First-principles data

We ran PBEsol on HSE06 geometries on P on Si's site next to interstitial H in zinc-blende SiGe (F-43m) (an ordered alloy, charge +1, spin 1/2, about C3v symmetry, nucleus: Ge with 4 Si at 2.39 to 2.40 Å, 8.27 Å from the atom with the most spin, mean of 3 alike) (remark: this charge is never the stable one; the isotropic part lacks core polarization) and found that its isotropic component of the germanium-73 hyperfine tensor is -7.48 MHz and its ⁷³Ge anisotropic hf coupling A_aniso (A∥ = A_iso + 2A_aniso) is -0.25 MHz.
When a vacancy of Ge in rutile GeO2 (P42/mnm) (charge -3, spin 1/2, about C1 symmetry, nucleus: Ge with 6 O at 1.86 to 1.92 Å, 1.92 Å from the atom with the most spin) is calculated with DD-PBE0 on HSE06 geometries (remark: the isotropic part lacks core polarization), the isotropic component of the germanium-73 hyperfine tensor is 10.7 MHz and the ⁷³Ge anisotropic hf coupling A_aniso (A∥ = A_iso + 2A_aniso) is 0.27 MHz.
When a vacancy of Ge in diamond-cubic Ge (Fd-3m) (at the measured lattice, charge -2, spin 1, about C3v symmetry, nucleus: Ge with 4 Ge at 2.46 to 2.52 Å, 4.44 Å from the atom with the most spin, mean of 3 alike) is calculated with HSE06 (remark: the ground state is unsure; probably depends on the cell's size; sensitive to the k-mesh; the isotropic part lacks core polarization), the isotropic component of the germanium-73 hyperfine tensor is -3.49 MHz and the ⁷³Ge anisotropic hf coupling A_aniso (A∥ = A_iso + 2A_aniso) is -0.53 MHz.